First-principles data

With r2SCAN+rVV10, we obtain for Sr6Ru3O14 (space group P3) a rigidity modulus of 20 GPa and a Young's modulus E of 55 GPa. With r2SCAN, we obtain for Ni5SiBi (space group #139) a rigidity modulus of 68 GPa and a Young's modulus E of 175 GPa. Calculations on PdZrTe (space group #129) with PBEsol yield a rigidity modulus of 30 GPa and a Young's modulus E of 83 GPa. With r2SCAN, we obtain for TlSrO2 (space group #166) a rigidity modulus of 32 GPa and a Young's modulus E of 87 GPa.